rhombohedral ordered KCl0.6Br0.4 (R-3m, No. 166); WC; electron effective mass: 0.42 mₑ
monoclinic ordered Si0.5Ge0.5 (Pm, No. 6), uniaxial strain ε = +0.8% along [010]; PW91 (remark: doubtful: the gap is so narrow that the bands may be inverted); electron effective mass: 0.13 mₑ
WMo3Te8 (Imm2); rev-vdW-DF2 (remark: doubtful); electron effective mass: 0.48 mₑ
orthorhombic TiSiO4 (Cmmm, No. 65), +1% (010) biaxial strain; DFT (PBE); electron effective mass: 0.81 mₑ
orthorhombic perovskite BaPbO3, under uniaxial strain of +1% in the [100] direction, other dimensions fixed; GLLB-SC; electron effective mass: 0.43 mₑ
Ba2ZnTeO6 (Fm-3m), +2% biaxial strain in the (001) plane, other dimensions held; BLYP; electron effective mass: 0.17 mₑ
CaZn3Te4 (Amm2); mBJ; electron effective mass: 0.22 mₑ
hexagonal ordered Ge1.5Si1.5N4 (P-6, No. 174); DFT (PBEsol); electron effective mass: 0.37 mₑ
orthorhombic BaTeF6 (Fdd2, No. 43), uniaxial strain ε = -1% along [010]; optB88-vdW; electron effective mass: 3.50 mₑ
monoclinic NaOH (P21/m, No. 11), (010) biaxial strain, ε_∥ = +2.25%, ε_⊥ = 0; PW91; electron effective mass: 0.49 mₑ
hexagonal ordered Si0.5Sn0.5 (P63mc, No. 186); r2SCAN meta-GGA; electron effective mass: 0.13 mₑ
monoclinic ordered GeS0.5Se0.25Te0.25 (Pm, No. 6), +2% (001) biaxial strain; DFT-LDA; electron effective mass: 0.24 mₑ
trigonal ordered Ga0.75Al0.25Te0.125Se0.875 (P3m1, No. 156), +1% (10-10) biaxial strain; PBE+D3(BJ) (remark: doubtful); electron effective mass: 0.40 mₑ
trigonal LaAlSc2O6 (P-3m1, No. 164); DFT (PBEsol) (remark: doubtful); electron effective mass: 0.87 mₑ
triclinic ordered Cd0.5Zn0.5PtF6 (P-1, No. 2), -4.5% (001) biaxial strain; DFT (PBE) (remark: doubtful); electron effective mass: 2.51 mₑ
tetragonal BaO (P4/nmm, No. 129), at the lattice parameters of PbO; r²SCAN+D3(BJ); electron effective mass: 0.52 mₑ; vs experiment: unstrained BaO (phase not stated): electron mass 0.59 m_e (600 K, Hall mobility)
orthorhombic ordered W0.5Mo0.5O3 (Amm2, No. 38), uniaxial strain ε = +3% along [010]; DFT-LDA (remark: doubtful: the result may have an error that comes from the set-up or the analysis); electron effective mass: 0.39 mₑ
monoclinic ordered WSe0.25S1.75 (Cm, No. 8); PBE+D3(BJ) (remark: doubtful); electron effective mass: 0.49 mₑ
HfZr3O8 (P-4m2), +2.4% uniaxial strain along [110]; GLLB-SC; electron effective mass: 1.04 mₑ
orthorhombic GaAl2N3 (C222, No. 21), +2% (100) biaxial strain; DFT (PBEsol) (remark: doubtful); electron effective mass: 0.26 mₑ
hexagonal SiO2 (P6322, No. 182); DFT (PBEsol); electron effective mass: 0.57 mₑ; vs experiment: SiO2 (amorphous): electron mass 0.5 m_e (film, tunnelling effective mass, thermally grown thin oxide, Fowler-Nordheim tunnelling)
fluorite TiO2; LDA (VWN); electron effective mass: 0.71 mₑ; vs experiment: TiO2 (anatase, I41/amd): electron mass 1 m_e (approximate)
monoclinic Cd4ZnHgTe6 (Pm, No. 6), uniaxial strain ε = +2.25% along [010]; DFT (PBEsol); electron effective mass: 0.04 mₑ
orthorhombic ordered Ba0.5Sr0.5Hf0.5Zr0.5O3 (Pmmm, No. 47); DFT-LDA; electron effective mass: 0.47 mₑ
monoclinic LaYNb2O8 (P2, No. 3), +1.5% (100) biaxial strain; r2SCAN meta-GGA; electron effective mass: 2.00 mₑ
PbSe, ultrathin sheet, uniaxially strained in-plane by -1%, normal to a shortest lattice vector; DFT-LDA; electron effective mass: 0.11 mₑ
wurtzite GaN (P63mc), +1% uniaxial strain along [11-20]; DFT-LDA; electron effective mass: 0.16 mₑ; vs experiment: unstrained GaN (P63mc): electron mass 0.2 m_e
tetragonal SnZnO2 (P4mm, No. 99); PBE+D3(BJ) (remark: doubtful); electron effective mass: 0.32 mₑ
hexagonal ordered GaTe0.5Se0.5 (P63mc, No. 186); r²SCAN+D3(BJ) (remark: doubtful); electron effective mass: 0.14 mₑ
cubic Cs2AgYF6 (Fm-3m, No. 225), at the lattice parameters of Cs2NaYF6; DFT (PBEsol); electron effective mass: 0.46 mₑ
trigonal ordered W0.5Mo0.5S1.5Te0.5 (P3m1, No. 156), +1.5% (0001) biaxial strain; PBE+D3(BJ) (remark: doubtful: the gap is so narrow that the bands may be inverted); electron effective mass: 0.41 mₑ
tetragonal ordered Cd0.5Zn0.5SnO2 (P4mm, No. 99); r²SCAN+D3(BJ); electron effective mass: 0.39 mₑ